Simulation summary

1. Ir₂KAs₂ (I4/mmm): DFT-r2SCAN field gradient Vzz (Ir) 11.9 ×10²¹ V/m², field gradient's asymmetry (Ir) 0.00
2. GaIn₆Mg (P4/mmm): DFT-r2SCAN energy above hull 65 meV/atom